Calculated properties

1. a single Nb adatom on Si(100)-(2×1), with one H on each dimer atom, including any reaction with the surface: rev-vdW-DF2 (remark: the same calculation in r2SCAN+rVV10 missed its lab check; an atom lies within the surface; it reacts with the surface, and a lower structure may well be missing; the program warned about an electronic state) −E_ads, relative to the free atom (positive for stable adsorption) 4.62 eV